Simulation summary

| Formula | Space group | Theory | Result |
|---|---|---|---|
| LaTiGe3 | No. 194 | DFT (r2SCAN) | phonon-limited resistivity at 300 K along the best direction in r2SCAN 27.87 μΩ cm |
| MgPt | No. 123 | DFT (r2SCAN) | phonon-limited resistivity at 300 K along the best direction in r2SCAN 2.11 μΩ cm; ratio of the highest to the lowest resistivity by direction in r2SCAN 1.35; phonon-limited resistivity at 77 K by Ziman's formula in r2SCAN 0.48 μΩ cm; rise of the phonon-limited resistivity with temperature at 300 K in r2SCAN 0.357 % per K; Drude lifetime of the electrons at 300 K in r2SCAN 36.0 fs; plasma energy in r2SCAN 7.30 eV |
| tantalum arsenide | No. 187 | DFT (r2SCAN) | phonon-limited resistivity at 300 K along the best direction in r2SCAN 13.53 μΩ cm; ratio of the highest to the lowest resistivity by direction in r2SCAN 2.68; phonon-limited resistivity at 77 K by Ziman's formula in r2SCAN 3.30 μΩ cm; rise of the phonon-limited resistivity with temperature at 300 K in r2SCAN 0.371 % per K; Drude lifetime of the electrons at 300 K in r2SCAN 57.6 fs; plasma energy in r2SCAN 1.91 eV |